| Compound | System | Theory | Remark | Quadrupole coupling C_Q of ⁷¹Ga [MHz] |
|---|---|---|---|---|
| low-density amorphous structure of InGaZnO4 at 4.75 grams per cubic centimetre | Ga atom (bonded to 4 O; 3.88 Å from the defect) at an O vacancy (charge 0; the missing O was bonded to 2 In and 1 Ga; nearest metals Ga at 1.4 Å, In at 1.7 Å, In at 2.3 Å, Ga at 3.3 Å and Zn at 3.8 Å) | HSE06 on r²SCAN geometries | such values missed their lab check; a learned potential made the glass; the sign means little, as η is near 1 | 23.3 |